Computed values

The etch step Cl2(g) → 2 Cl (each on 1 Si) (Cl2 breaking its Cl-Cl bond) on clean 4H-SiC(11-20) (1.07 nm² supercell) was studied in r2SCAN+rVV10, where its zero-point correction to the adsorption energy before reaction equals 0.02 eV.
The etch step (*Si)3SiBr + HCl(g) → (*Si)2SiBrCl + *SiH (HCl breaking the Si-Si back bond) on H/Si(111) at a coverage of one H on every top-layer Si atom (cell area 1.15 nm²) was studied in r2SCAN+rVV10, where its zero-point correction to the adsorption energy before reaction equals 0.03 eV.